4H-carborundum, complex formed by Si-site vanadium and a C vacancy defect, hh configuration (C at an h site, Si at an h site), magnetic moment 2 μB in charge state +1 and 1 μB in charge state 0 by HSE06 (remark: the spin is unsure; the carrier changes its orbital on the way; such barriers missed their lab check, and real ones can be far lower) -> Marcus activation energy for electron capture by the defect in charge state +1 0.63 eV, ΔE_b for hole capture, q = 0 (classical, from potential energy curves along the configuration coordinate) 0.48 eV, Marcus barrier for hole capture in charge state 0 0.45 eV
β-gallium sesquioxide, O-site Se (Se_O), O site with Ga coordination number 3 and average bond distance 1.91 Å, supercell moment 0 μB for charge +4, 1 μB for charge +3, metastable atomic arrangement for charge +4 by HISS (remark: it has rearranged away from the named sites; a lower electronic state was found; one charge is never the lowest (negative U); the carrier changes its orbital on the way; such barriers missed their lab check, and real ones can be far lower) -> Marcus activation energy for electron capture by the defect in charge state +4 0.04 eV
diamond (carbon), substitutional Au (Au_C), spin magnetic moments of 2 and 1 μB in charge states -1 and -2, respectively by r2SCAN (remark: the carrier changes its orbital on the way; such barriers missed their lab check, and real ones can be far lower) -> Marcus activation energy for electron capture by the defect in charge state -1 0.02 eV
HfZrO4 (hafnium zirconate) in #7, Zr-site La (La_Zr), spin magnetic moments of 3 and 2 μB in charge states +2 and +1, respectively by HSE06 (remark: the same atoms are lower as another defect; the spin is unsure; the carrier changes its orbital on the way; the host also self-traps holes; from an extrapolated curve; such barriers missed their lab check, and real ones can be far lower) -> Marcus barrier for hole capture in charge state +1 0.12 eV
α-quartz silicon(IV) oxide in #154, complex formed by O-site C and a K interstitial defect (C_O–K_i), total magnetization (μB): 2 for q = +1, 1 for q = 0, metastable minimum for q = 0 by HSE06 (remark: the carrier changes its orbital on the way; such barriers missed their lab check, and real ones can be far lower) -> Marcus activation energy for electron capture by the defect in charge state +1 1.23 eV, ΔE_b for hole capture, q = 0 (classical, from potential energy curves along the configuration coordinate) 1.81 eV, Marcus barrier for hole capture in charge state 0 1.68 eV
Si (elemental silicon), complex formed by substitutional Au and a C interstitial defect (Au_Si–C_i), spin magnetic moments of 1 and 0 μB in charge states 0 and -1, respectively by HSE06 (remark: the spin is unsure; the same atoms are lower as another defect; may be a broken-symmetry spin state; other motions may carry the capture; such barriers missed their lab check, and real ones can be far lower) -> Marcus barrier for hole capture in charge state -1 0.65 eV
monoclinic ZrO2 in P21/c, Tc on Zr's site, net spin 2 μB at charge +1 and 3 μB at charge 0 by DD-r²SCAN (remark: the host also self-traps holes; such barriers missed their lab check, and real ones can be far lower) -> Marcus barrier for hole capture in charge state 0 0.08 eV
c-diindium trioxide, complex formed by a H interstitial defect and an O interstitial (H_i–O_i), spin magnetic moments of 1 and 0 μB in charge states 0 and -1, respectively by HSE06 (remark: one charge is never the lowest (negative U); the host also self-traps holes; such barriers missed their lab check, and real ones can be far lower) -> Marcus barrier for hole capture in charge state -1 0.03 eV